Calculated properties

1. RhCo4 [R-3m]: MACE-MPA-0 (machine-learned potential) volume 11.9 Å³/atom
2. Si3TaTi2 [P2/m, No. 10]: r2SCAN+SOC volume 14.9 Å³/atom
3. AgCuHfP2 [Cm, No. 8]: PET-OMat-S (machine-learned potential) volume 17.3 Å³/atom
4. In6Pd4Sr [I-42m, No. 121]: r2SCAN+D3(BJ)-ATM volume 22.2 Å³/atom